DFT results

Q: What does DFT-PBE give for In₂ScAl₂N₅ [R3m, No. 160]?
A: The hole mass (harmonic mean over directions) is 0.644 m_e.

Task: estimate the r2SCAN+D3(BJ) result for ZrSnS₃Se [P3m1, No. 156] (-0.75% biaxial strain in the (0001) plane).
Answer: mean electron mass 0.55 electron masses